Compound; Symmetry; Case; Theory; Volume [Å³ per atom]
L21 AlFeCo2; -; under uniaxial strain of +0.75% in the [111] direction; optB88-vdW; 11.5
PtGeSi; Imm2; -; GGA-PBEsol; 15.8
stannite Ag2CdGeSe4; I-42m; -; GGA-PBEsol; 25.7
Y2ZnO4; Fd-3m; -; r²SCAN; 14.2